First-principles data

With r2SCAN, we obtain for Mn₂Al₁₃ in P1̄ a largest sphere-integrated spin magnetisation of 2.23 μB.

Calculations on Sr₂YAg₅S₆ in C2/m with r2SCAN shifted to the HSE06 gap yield a refractive index n (λ → ∞) of 2.50, an optical permittivity ε_opt of 6.26, a n(589 nm) of 2.70, a long-wavelength birefringence of 0.128, a refractive-index anisotropy at 589 nm of 0.163 and a photon energy hν at the 1 per micron onset of direct absorption of 2.37 eV.

With r2SCAN+rVV10 shifted to the HSE06 gap, we obtain for MoAt₃ in P6₃/mcm a n(E ⊥ c) at 589 nm of 3.16 and a refractive index along the c axis at 589 nm of 3.68.

Calculations on FrWF₆ in C2/c with r2SCAN+U yield a zz component of the Fr electric-field-gradient tensor in its principal axis system of 2.57 ×10²¹ V/m², an asymmetry parameter of the electric field gradient at Fr of 0.18, a zz component of the W electric-field-gradient tensor in its principal axis system of -25.3 ×10²¹ V/m² and an asymmetry parameter of the electric field gradient at W of 0.68.